Calculated properties

1. Cu (Fm-3m), substitutional Mg-S pair (both on Cu sites), 108-atom host supercell: RPBE on rescaled r2SCAN geometries (remark: not checked against measurements; only an order of magnitude, with no vibrational entropy) equilibrium log₁₀[c_pair/(c_1 c_2)] in dilute solution at 100 °C (c_1 and c_2 for unpaired atoms, all concentrations per host atom) 3.5, equilibrium log₁₀[c_pair/(c_1 c_2)] in dilute solution at 400 °C (c_1 and c_2 for unpaired atoms, all concentrations per host atom) 2.5